Simulation summary

compound & system & theory & remark & result \\
\hline
amorphous oxide of In and Zn in the atomic ratio 5:1 & In atom (bonded to 6 O; 3.99 Å from the defect) at an O vacancy holding one H (charge -1; as H on metal; the missing O was bonded to 4 In; nearest metals In at 1.9 Å, In at 2.0 Å, In at 2.3 Å, In at 2.9 Å and Zn at 3.7 Å) & LAK on r²SCAN geometries & such values missed their lab check, which had only other elements; a learned potential made the glass; it may ionize in a larger cell; metals trap two of the electrons, and in HSE06 such forms are almost never as stable as charge +1 & quadrupole coupling C_Q of ¹¹⁵In 110 MHz \\
amorphous oxide of In and Ga in the atomic ratio 1:1 & In atom (neighbours O at 2.13, 2.15, 2.16, 2.17, 2.19 and 2.31 Å; nearest metal Ga at 2.95 Å; 2.83 Å from the defect) at interstitial H (charge +1; as a hydroxyl; nearest metals Ga at 2.5 Å, In at 2.6 Å, Ga at 2.6 Å, Ga at 2.7 Å and In at 2.8 Å) & LAK on r²SCAN geometries & such values missed their lab check, which had only other elements; a learned potential made the glass; includes a lasting rearrangement of the glass & quadrupole coupling C_Q of ¹¹⁵In -159 MHz; field-gradient asymmetry η 0.36 \\
non-crystalline In–Ga–Zn oxide with [In]:[Ga]:[Zn] = 2:3:1 & In atom (bonded to 5 O; 3.94 Å from the defect) at an O vacancy (charge +2; the missing O was bonded to 2 In, 1 Ga and 1 Zn; nearest metals In at 2.3 Å, Zn at 2.3 Å, In at 2.9 Å, Ga at 2.9 Å and Ga at 3.4 Å) & r2SCAN & such values missed their lab check, which had only other elements; a learned potential made the glass & quadrupole coupling C_Q of ¹¹⁵In -220 MHz; field-gradient asymmetry η 0.64 \\
amorphous In-Zn oxide (In:Zn = 1:2) & In atom (bonded to 5 O; 3.40 Å from the defect) at interstitial H (charge -1; as H on metal; nearest metals Zn at 1.6 Å, Zn at 1.8 Å, Zn at 2.5 Å, In at 2.9 Å and Zn at 3.3 Å) & r2SCAN & such values missed their lab check, which had only other elements; a learned potential made the glass; usually not the lowest form at this charge & quadrupole coupling C_Q of ¹¹⁵In 115 MHz; field-gradient asymmetry η 0.38 \\
amorphous In2O3 & In atom (bonded to 6 O at 2.15 to 2.38 Å) (the lower in coupling of 2 such), defect-free, quenched sample 5 & r2SCAN & such values missed their lab check, which had only other elements; a learned potential made the glass & quadrupole coupling C_Q of ¹¹⁵In -173 MHz; field-gradient asymmetry η 0.64 \\
amorphous In-Ga-Zn oxide (In:Ga:Zn = 2:1:3) & In atom (bonded to 6 O; 3.94 Å from the defect) at an O vacancy holding one H (charge -1; as H on metal; the missing O was bonded to 1 Ga and 3 Zn; nearest metals Ga at 1.8 Å, Zn at 1.9 Å, Zn at 2.5 Å, Zn at 2.9 Å and Zn at 3.3 Å) & HSE06 on r²SCAN geometries & such values missed their lab check, which had only other elements; a learned potential made the glass; it may ionize in a larger cell; metals trap two of the electrons, and in HSE06 such forms are almost never as stable as charge +1 & quadrupole coupling C_Q of ¹¹⁵In -368 MHz \\
non-crystalline In–Ga–Zn oxide with [In]:[Ga]:[Zn] = 5:1:3 & In atom (bonded to 6 O; to 5 O without the defect; 3.89 Å from the defect) at an O vacancy holding two H (charge +2; as one H on metal and a hydroxyl; the missing O was bonded to 2 In and 2 Zn; nearest metals In at 1.9 Å, Zn at 2.1 Å, Zn at 2.2 Å, In at 2.6 Å and Zn at 3.7 Å) & HSE06 on r²SCAN geometries & such values missed their lab check, which had only other elements; a learned potential made the glass & quadrupole coupling C_Q of ¹¹⁵In 365 MHz \\
non-crystalline In–Ga–Zn oxide with [In]:[Ga]:[Zn] = 10:1:1 & In atom (bonded to 5 O; 3.91 Å from the defect) at an O vacancy (charge +2; the missing O was bonded to 4 In; nearest metals In at 2.1 Å, In at 2.2 Å, In at 2.5 Å, In at 2.7 Å and In at 3.0 Å) & HSE06 on r²SCAN geometries & such values missed their lab check, which had only other elements; a learned potential made the glass; includes a lasting rearrangement of the glass & quadrupole coupling C_Q of ¹¹⁵In -205 MHz \\
amorphous In-Ga-Zn oxide (In:Ga:Zn = 3:2:1) & In atom (bonded to 4 O at 2.00 to 2.17 Å), defect-free, quenched sample 8 & HSE06 on r²SCAN geometries & such values missed their lab check, which had only other elements; a learned potential made the glass & quadrupole coupling C_Q of ¹¹⁵In -463 MHz \\
non-crystalline In–Ga–Zn oxide with [In]:[Ga]:[Zn] = 2:1:1 & In atom (bonded to 5 O; 3.02 Å from the defect) at an O vacancy holding one H (charge +1; as H on metal; the missing O was bonded to 1 In and 2 Ga; nearest metals Ga at 1.7 Å, Ga at 2.2 Å, In at 2.3 Å, In at 3.0 Å and Zn at 3.4 Å) & LAK on r²SCAN geometries & such values missed their lab check, which had only other elements; a learned potential made the glass; the sign means little, as η is near 1 & quadrupole coupling C_Q of ¹¹⁵In -193 MHz \\
amorphous In-Ga-Zn oxide (In:Ga:Zn = 1:2:1) & In atom (bonded to 5 O; 3.00 Å from the defect) at interstitial H (charge -1; as a hydroxyl; nearest metals Ga at 2.5 Å, Ga at 2.5 Å, Ga at 2.8 Å, In at 2.8 Å and In at 3.0 Å) & r2SCAN & such values missed their lab check, which had only other elements; a learned potential made the glass; it may ionize in a larger cell; metals trap two of the electrons, and in HSE06 such forms are almost never as stable as charge +1; includes a lasting rearrangement of the glass & quadrupole coupling C_Q of ¹¹⁵In 227 MHz; field-gradient asymmetry η 0.89 \\
non-crystalline In–Ga–Zn oxide with [In]:[Ga]:[Zn] = 4:1:1 & In atom (bonded to 5 O; to 4 O without the defect; 1.95 Å from the defect) at an O vacancy (charge +2; the missing O was bonded to 2 In and 1 Zn; nearest metals Zn at 1.9 Å, In at 1.9 Å, In at 2.3 Å, In at 3.1 Å and In at 3.2 Å) & LAK on r²SCAN geometries & such values missed their lab check, which had only other elements; a learned potential made the glass & quadrupole coupling C_Q of ¹¹⁵In -149 MHz \\
amorphous In-Zn oxide (In:Zn = 1:5) & In atom (with a share of the trapped electrons; neighbours O at 2.09, 2.15, 2.22 and 2.27 Å; nearest metal Zn at 2.61 Å; 2.78 Å from the defect) at interstitial H (charge -1; as a hydroxyl; nearest metals Zn at 2.3 Å, Zn at 2.5 Å, Zn at 2.5 Å, Zn at 2.5 Å and In at 2.8 Å) & r2SCAN & such values missed their lab check, which had only other elements; a learned potential made the glass; it may ionize in a larger cell; metals trap two of the electrons, and in HSE06 such forms are almost never as stable as charge +1; includes a lasting rearrangement of the glass; the sign means little, as η is near 1 & quadrupole coupling C_Q of ¹¹⁵In -138 MHz; field-gradient asymmetry η 0.91 \\
amorphous In-Ga-Zn oxide (In:Ga:Zn = 2:1:2) & In atom (bonded to 5 O; 2.73 Å from the defect) at interstitial H (charge +1; as a hydroxyl; nearest metals In at 2.5 Å, In at 2.5 Å, In at 2.7 Å, Zn at 3.0 Å and In at 3.3 Å) & r2SCAN & such values missed their lab check, which had only other elements; a learned potential made the glass & quadrupole coupling C_Q of ¹¹⁵In 195 MHz; field-gradient asymmetry η 0.83 \\
non-crystalline In–Ga–Zn oxide with [In]:[Ga]:[Zn] = 5:1:6 & In atom (bonded to 5 O; 3.56 Å from the defect) at an O vacancy holding one H (charge -1; as H on metal; the missing O was bonded to 2 In and 1 Ga; nearest metals Ga at 1.6 Å, In at 1.7 Å, In at 2.4 Å, Zn at 3.3 Å and Zn at 3.7 Å) & HSE06 on r²SCAN geometries & such values missed their lab check, which had only other elements; a learned potential made the glass; it may ionize in a larger cell; metals trap two of the electrons, and in HSE06 such forms are almost never as stable as charge +1; the sign means little, as η is near 1 & quadrupole coupling C_Q of ¹¹⁵In -291 MHz \\
amorphous In-Zn oxide (In:Zn = 1:3) & In atom (bonded to 6 O at 2.12 to 2.37 Å), defect-free, quenched sample 5 & HSE06 on r²SCAN geometries & such values missed their lab check, which had only other elements; a learned potential made the glass & quadrupole coupling C_Q of ¹¹⁵In 139 MHz \\